Relaxed structures from a DFT study of cleavage through a sheet of Sc on Al sites in the (01-12) plane of Al2O3 (R-3c); corundum-type structure, 2.05 Sc per nm² or 1 per 2 primitive cells of the plane, neutral cell, cut between atomic planes 1.35 Å apart, with O outermost on both sides

They can include metastable forms, forms that only their symmetry keeps from distorting, and reference structures, such as a clean host or a free molecule. Many lattices were held, and may come from another functional. Learned potentials proposed many of the starting structures, and made any amorphous part.

A slab (23 Al, 36 O and 1 Sc atoms), relaxed in r2SCAN with the first 20 atoms held:
60
Lattice="4.7554 -5.1259 0 4.7554 5.1259 0 0 0 21.6" pbc="T T F"
O 5.484 -0.995 9.728
O 1.649 1.568 9.728
O 6.405 1.568 9.728
O 5.484 4.131 9.728
Al 4.755 -2.787 10.085
Al 2.378 -0.224 10.085
Al 7.133 -0.224 10.085
Al 4.755 2.339 10.085
O 3.299 -1.67 10.793
O 3.834 0.893 10.793
O 8.59 0.893 10.793
O 3.299 3.456 10.793
Al 4.755 -0.554 11.501
Al 2.378 2.009 11.501
Al 7.133 2.009 11.501
Al 4.755 4.572 11.501
O 5.484 -2.346 11.858
O 1.649 0.217 11.858
O 6.405 0.217 11.858
O 5.484 2.78 11.858
O 3.992 -1.441 6.291
O 3.142 1.122 6.292
O 7.897 1.121 6.292
O 3.993 3.684 6.291
Al 4.618 -3.11 6.7
Al 2.516 -0.547 6.702
Al 7.272 -0.547 6.701
Al 4.618 2.016 6.701
O 6.203 -2.024 7.219
O 0.931 0.539 7.219
O 5.686 0.539 7.219
O 6.203 3.102 7.219
Al 4.774 -0.907 7.986
Al 2.359 1.657 7.987
Al 7.115 1.656 7.987
Al 4.774 4.219 7.987
O 4.022 -2.728 8.422
O 3.112 -0.164 8.423
O 7.867 -0.165 8.423
O 4.022 2.398 8.423
O 3.125 -3.196 13.151
O 8.761 -0.654 13.171
O 4 -0.614 13.15
O 3.107 1.932 13.214
Al 4.792 -2.455 13.58
Al 7.114 0.141 13.584
Al 2.366 0.165 13.6
Al 4.755 2.687 13.599
O 5.647 -3.934 14.33
O 1.485 -1.318 14.326
O 6.159 -1.243 14.313
O 5.677 1.269 14.363
Al 4.648 -0.26 14.841
Al 7.275 2.339 14.863
Al 4.63 4.91 14.861
O 4.044 -1.955 15.287
O 7.884 0.65 15.29
Sc 2.455 2.36 15.295
O 3.178 0.545 15.375
O 4.126 3.277 15.41

A periodic cell of the crystal with a sheet of the guest (23 Al, 36 O and 1 Sc atoms), relaxed in r2SCAN with its height free:
60
Lattice="4.7554 -5.1259 0 4.7554 5.1259 0 -2.3777 -1.4917 10.5313" pbc="T T T"
O 4.046 -1.357 0.688
O 3.117 1.224 0.699
O 7.869 1.194 0.667
O 3.962 3.737 0.824
Al 4.76 -3.143 1.034
Al 2.41 -0.573 1.068
Al 7.096 -0.573 1.062
Al 4.762 1.961 1.07
O 1.459 -2.034 1.747
O 0.918 0.523 1.746
O 6.201 -2.035 1.767
O 5.679 0.522 1.77
Al 2.383 -3.475 2.482
Al -0.017 -0.915 2.5
Al 4.756 -0.927 2.487
Al 2.381 1.657 2.476
O 4.026 -2.705 2.83
O 3.105 -0.147 2.828
O 7.851 -0.122 2.854
O 4.034 2.398 2.865
O 0.726 -0.993 4.186
O 5.481 -0.997 4.188
O 1.646 1.566 4.178
O 6.404 1.576 4.186
Al 4.755 -2.787 4.545
Al 2.373 -0.222 4.543
Al 7.125 -0.218 4.551
Al 4.755 2.337 4.553
O 3.298 -1.67 5.247
O 3.831 0.887 5.244
O 3.831 -4.229 5.264
O 3.295 3.46 5.259
Al 2.376 -3.109 5.957
Al -0.009 -0.551 5.975
Al 4.746 -0.55 5.973
Al 2.381 2.007 5.962
O 0.734 -2.336 6.319
O 5.48 -2.343 6.32
O 1.641 0.222 6.315
O 6.394 0.236 6.316
O 3.153 1.894 7.637
O 3.09 -3.202 7.679
O -0.749 -0.66 7.689
O 3.99 -0.644 7.667
Al 2.374 -4.949 8.023
Al 0.03 -2.419 8.025
Al 4.722 -2.423 8.016
Al 2.37 0.142 8.027
O 1.483 -1.304 8.742
O 6.124 -1.21 8.67
O 0.869 1.221 8.7
O 0.92 -3.85 8.773
Al 2.373 -2.752 9.496
Al 0.022 -0.196 9.492
Al 4.743 -0.189 9.474
Sc 2.372 2.459 9.549
O 3.102 -4.567 9.843
O 4.045 -2.014 9.844
O -0.576 -1.948 9.869
O 3.101 0.501 9.874
